First-principles data

Compound; Space group; System; Method; Remark; CBM effective mass [m₀]
CdZnSSe; No. 6; uniaxial strain ∥ [010]: +1%; r2SCAN meta-GGA; -; 0.14
HfSnSi2O8; P2; -; mBJ; -; 0.57
GaAlSc2O6; No. 146; -; DFT (PBE); -; 0.61
TaLi5O5; No. 12; +1.6% [100] uniaxial strain, lateral dimensions fixed; DFT (PBE); doubtful; 0.99